compound  system  functional  remark  result
Si–Si bond oxidation in SiH2(SiH3)-SiH3 (Si cluster model) by aqueous HO2⁻  1 further explicit water, etchant at 1 mol/L, an alternative to the lowest path found, multistep oxidation  r2SCAN-D4/SMD//B3LYP-D4  this method missed its lab check; with so few waters the barrier may be far off  free energy of activation ΔG_act (25 °C, max. rise from reactants or any prior minimum) 24.1 kJ/mol
the aqueous cleavage of the Si-O bond of SiF3-OTi(OH)3 (a cluster model of a silicate of Ti) by HF2⁻  3 further explicit waters, etchant at 1 mol/L, associative path  r2SCAN-D4/SMD//B3LYP-D4  this method missed its lab check; the metal has fewer neighbors than in many solids, so may react far more easily than its film; the metal may hold too few waters; forms with a further bridge, which can be much lower, were left out  free energy of activation ΔG_act (25 °C, max. rise from reactants or any prior minimum) 50.9 kJ/mol; log10 of the pseudo-first-order Eyring rate constant per bond in s⁻¹ at 25 °C and 1 mol/L etchant 3.9
aqueous etching reaction in which HF acts with HCl to split the Si–N bond of Si(NHSiH3)2(NH2)-NHSiH3 (a model cluster for Si3N4)  associative mechanism, 3 additional explicit waters, preformed etchant complex at 1 mol/L  LC-ωPBE-D3(BJ)/SMD//B3LYP-D4  this method missed its lab check; ωB97M-V's Si-N barriers are far below those from measured etch rates  free energy of activation ΔG_act (25 °C, max. rise from reactants or any prior minimum) 27.5 kJ/mol; log10(k_Eyring/s⁻¹) per bond at 25 °C with 1 mol/L pre-associated etchant 8.0
aqueous cleavage of the Si-C bond of Si(OH)3-CH2F (a cluster model of a low-k film, as made or after a plasma) by water  3 additional explicit water molecules, pure water, associative mechanism  LC-ωPBE-D3(BJ)/SMD//B3LYP-D4  this method missed its lab check  free energy of activation ΔG_act (25 °C, max. rise from reactants or any prior minimum) 188.8 kJ/mol; per-bond log10 TST rate (rate in s⁻¹) in water alone at T = 25 °C -20.3